triclinic C20H10N2 (P-1), P = 2 GPa
functional: rVV10
remark: doubtful
reciprocal of the direction-averaged inverse hole effective mass: 2.577 m_0

dimorphite (As4S3), P = 1.5 GPa
functional: rev-vdW-DF2
reciprocal of the direction-averaged inverse hole effective mass: 0.488 m_0

BaSBr (C2/m)
functional: TASK
reciprocal of the direction-averaged inverse hole effective mass: 2.714 m_0

monoclinic K4Ag3AuZr2S8 (C2), ε = +1.6% along [001], all other strain components zero
functional: GGA-PBEsol
remark: doubtful
reciprocal of the direction-averaged inverse hole effective mass: 0.759 m_0

PbTiAs2O8 (C2/m), +3% biaxial strain in the (010) plane
functional: MGGAC
remark: doubtful
reciprocal of the direction-averaged inverse hole effective mass: 2.381 m_0

rhombohedral ordered Ge1.5Si1.5N4 (R3), ε_[0001] = -3%, uniaxial
functional: DFT-LDA
reciprocal of the direction-averaged inverse hole effective mass: 1.241 m_0

monoclinic Mg2CdPbSeTe3 (Pm)
functional: r²SCAN
reciprocal of the direction-averaged inverse hole effective mass: 0.702 m_0

orthorhombic Bi2O2S (Pnnm)
functional: GGA-PBEsol
remark: doubtful
reciprocal of the direction-averaged inverse hole effective mass: 0.790 m_0

monoclinic Ba2SnSe2S2 (P2_1/m)
functional: r²SCAN
remark: doubtful
reciprocal of the direction-averaged inverse hole effective mass: 0.500 m_0

tetragonal CaHfNb2O8 (I-4m2)
functional: SCAN+rVV10
reciprocal of the direction-averaged inverse hole effective mass: 1.592 m_0
median photon energy of the optical transitions: 8.436 eV

monoclinic TeO2 (C2/c), shear strain of +1.5% between the [100] and [010] directions
functional: r2SCAN+rVV10
reciprocal of the direction-averaged inverse hole effective mass: 0.963 m_0
strain energy: 0.199 meV per atom
σ_shear: 0.271 GPa

C11H7N (P21), +1.5% biaxial strain in the (001) plane
functional: r2SCAN+D3(BJ)
reciprocal of the direction-averaged inverse hole effective mass: 2.859 m_0